First-principles data

[r²SCAN+rVV10] clean (111) surface of rhodium, surface Rh atom (bonded to 9 Rh, and to Ti of the adsorbate; level with the adsorbate-free surface's top heavy atom) beside intact adsorbed Ti(OMe)4, coverage 1.01 per nm²: shortest Rh-Rh bond distance = 2.62 angstrom, upper end of the Rh–Rh bond-length range = 2.84 angstrom, Rh(surface)-Ti(adsorbate) bond distance = 2.37 angstrom